DFT results

When a (100)-oriented film of Na₄InBr₅ (approximately 14 Å thick, {310} in cubic notation, with lithium replacing the outermost sodium) is calculated with r2SCAN meta-GGA, the E_vac − E_CBM is 1.97 eV.

When a Nb-for-Cr substitution (8-fold site) in Cr₅BSi₃ (P6₃/mcm, #193) (substitution level 1/20) is calculated with SevenNet-0 (machine-learned potential), the substitution energy E_sub is 0.03 eV.

We ran PET-OMat-S (machine-learned potential) on a neutral Co-on-Ti antisite (site 1 of 2) in Ti₂Ir₂Co₂GaAl (P-4m2, #115) (relative to the pure elements, supercell of 32 atoms) and found that its formation energy E_f is 2.15 eV.

When neutral interstitial Ne in BaAu₆Si₈ (R-3, #148) (30 atoms/cell) is calculated with r2SCAN meta-GGA, the greatest distance moved by any host atom is 0.625 Å.